| compound | symmetry | case | method | result |
|---|---|---|---|---|
| diamond (carbon) | - | substitutional Tc atom (Tc$_{\mathrm{C}}$), charge 0, spin 1/2, about D2d symmetry, nucleus: C with 3 C at 1.50 to 1.51 Å and 1 Tc at 1.83 Å, 1.83 Å from the atom with the most spin, mean of 4 alike | HSE06 | ¹³C Fermi contact term a -15.2 MHz; ¹³C anisotropic hyperfine parameter b (A∥ = a + 2b) 0.68 MHz; ∫(ρ↑ − ρ↓) dV over the atom's Voronoi cell 0.010 electrons; l = 0 projected spin population in the atom's PAW sphere -0.002 electrons; l = 1 component of the spin population in the atom's PAW sphere -0.013 electrons |
| 4H-silicon carbide | P6$_{3}$mc | Sc–Sc complex (Sc$_{\mathrm{Si}}$–Sc$_{\mathrm{Si}}$), 4H polytype, charge -1, spin 1/2, on the quasi-cubic site of Si and the quasi-cubic site of Si, about C1 symmetry, nucleus: C with 2 Si at 1.81 to 1.82 Å and 2 Sc at 2.09 to 2.12 Å, with the most spin | DD-PBE0 on HSE06 geometries | ¹³C Fermi contact term a 33.1 MHz; ¹³C anisotropic hyperfine parameter b (A∥ = a + 2b) 49.0 MHz; ∫(ρ↑ − ρ↓) dV over the atom's Voronoi cell 0.527 electrons |